First-principles data

| Crystal | Case | Method | Remark | Transition level above valence band of Si0.5Ge0.5 (+2/0) [eV] | Transition level above valence band of Si0.5Ge0.5 (+1/0) [eV] |
|---|---|---|---|---|---|
| an O vacancy with added 2 H near the interface of SiO2 on relaxed Si0.5Ge0.5(001) | 0.0 Å into the amorphous SiO2 from interface 1 | HISS | one site in one model; one charge is only metastable; the passivant doesn't stay bonded at the defect; the same calculation in HSE06 missed its lab check | -1.43 | -3.05 |